Calculated properties

| compound | symmetry | functional | mean distance from Al to its 5 nearest neighbours [Å] | mean distance from Ga to its 5 nearest neighbours [Å] |
|---|---|---|---|---|
| Y3In2AlGa2N8 | Cm | GGA-PBEsol | 2.153 | 2.168 |